[r²SCAN] hexagonal TaW3C4 (space group P-6m2), (30-31) facet: surface formation energy = 3.53 J/m2
[r²SCAN] monoclinic Hf3GeSi2O12 (space group C2/c): G-modulus = 113 GPa, E = 293 GPa
[r2SCAN+rVV10] orthorhombic CsOsO4 (space group Pbcn), (010) facet (remark: perhaps lowered by a distortion): surface formation energy = 0.08 J/m2
[the study of adsorption in HSE06 (starting from r2SCAN+rVV10's structures)] HgAl2S4 (space group P-42c), (101) surface, slab: large: HSE06 adsorption energy of CO = -0.65 eV